First-principles data

We ran PET-OMat-S (machine-learned potential) on Fe₄CoIr₇ [Cmmm, orthorhombic] (remark: not the ground state) and found that its ΔH_f is -0.02 eV/atom.
We ran r2SCAN+rVV10 on NiSeS₅F₂ [P1, triclinic] (remark: doubtful: it includes the strain energy of another functional's geometry) and found that its ΔH_f is -0.61 eV/atom.
When MgAgLa₄HgSn [Pmmm, orthorhombic] is calculated with r2SCAN+D3(BJ), the ΔH_f is -0.45 eV/atom.
When Zn₃Al₂Si₃N₈ [Pm, monoclinic] is calculated with r²SCAN, the ΔH_f is -0.74 eV/atom.
We ran HSE on Ta4V5WC5 [P3m1] and found that its ΔH_f is -0.59 eV/atom.
When Mn₆CoNiP₈ [Cm, monoclinic] is calculated with GGA-PBEsol, the ΔH_f is -0.74 eV/atom.
We ran DFT-LDA on Sr₆ZnBi₂ [P6̄2m, hexagonal] (remark: doubtful: it includes the strain energy of another functional's geometry) and found that its ΔH_f is -0.61 eV/atom.
We ran PET-OMAD-S (machine-learned potential) on YAgCu [I4mm, tetragonal] and found that its ΔH_f is -0.22 eV/atom.
We ran WC on Ti2WCu [P4/mmm] (remark: doubtful: it includes the strain energy of another functional's geometry) and found that its ΔH_f is -0.09 eV/atom.
We ran GGA-PBEsol on BaRh₂In₅ [Immm, orthorhombic] and found that its ΔH_f is -0.43 eV/atom.
We ran r2SCAN+D3(BJ)-ATM on a 2D sheet of ZrS₂Br₂ [P1̄, triclinic] (1L) and found that its ΔH_f is -1.49 eV/atom.
We ran r²SCAN on ordered Cd₀.₅Zn₀.₅O [Pna2₁, orthorhombic] and found that its ΔH_f is -1.40 eV/atom.
When a 2D sheet of Sn₂ZnO₃ [Pmn2₁, orthorhombic] (1L) is calculated with r2SCAN+D3(BJ), the ΔH_f is -1.27 eV/atom.
When Co₄PdAl₅ [P4/mmm, tetragonal] is calculated with GGA-PBEsol, the ΔH_f is -0.66 eV/atom.
When MgCo₄Ga₃ [R3̄m, rhombohedral] is calculated with HSE (remark: doubtful: it includes the strain energy of another functional's geometry), the ΔH_f is -0.03 eV/atom.
When TaVCo [P4/nbm] is calculated with MACE-MPA-0 (machine-learned potential), the ΔH_f is -0.14 eV/atom.
When AuAg₃ [C2/m, monoclinic] is calculated with r²SCAN, the ΔH_f is -0.05 eV/atom.
We ran PET-OMAD-S (machine-learned potential) on Ba₃Zn₂Sn₄ [C2/m, monoclinic] and found that its ΔH_f is -0.56 eV/atom.
We ran r²SCAN on K4Mg4As2BiSb [I4mm] and found that its ΔH_f is -0.75 eV/atom.
When CrZn3Ir5 [Imm2] is calculated with SevenNet-0 (machine-learned potential), the ΔH_f is -0.11 eV/atom.
When Cs₂K₂SnGeF₁₂ [C2, monoclinic] is calculated with MS-B86bl (remark: doubtful: it includes the strain energy of another functional's geometry), the ΔH_f is -2.62 eV/atom.
When TaAg₅Pt₃ [Imm2, orthorhombic] is calculated with r²SCAN, the ΔH_f is -0.10 eV/atom.
When Be₄FeSi [F4̄3m, cubic] is calculated with HSE, the ΔH_f is -0.02 eV/atom.
We ran GGA-PBEsol on Hf₃ZrRh₄Cu₄Zn₄ [I222, orthorhombic] and found that its ΔH_f is -0.43 eV/atom.
We ran DFT-LDA on CdSn₅Se₆ [C2/m, monoclinic] (remark: doubtful: it includes the strain energy of another functional's geometry) and found that its ΔH_f is -0.41 eV/atom.
When TaMoSe₄ [Pmma, orthorhombic] is calculated with vdW-DF2 (remark: doubtful: it includes the strain energy of another functional's geometry), the ΔH_f is -0.49 eV/atom.
We ran r²SCAN on HfMnO4 [P2/c] (remark: not the ground state) and found that its ΔH_f is -2.85 eV/atom.
We ran r²SCAN on AuCuGe4P4 [P2/c] and found that its ΔH_f is 0.17 eV/atom.
When Tl₃Al₂GaSe₄Te₂ [Cm, monoclinic] is calculated with PET-OMAD-S+D3(BJ) (machine-learned potential), the ΔH_f is -0.27 eV/atom.
When Sc3Zr [P63/mmc] is calculated with TM (remark: doubtful: it includes the strain energy of another functional's geometry), the ΔH_f is 0.01 eV/atom.
We ran SevenNet-0 (machine-learned potential) on Y₄BiTe₂S [Imma, orthorhombic] and found that its ΔH_f is -1.34 eV/atom.
We ran HSE on Y₃PSe₂ [P3̄m1, trigonal] (remark: doubtful: it includes the strain energy of another functional's geometry) and found that its ΔH_f is -2.01 eV/atom.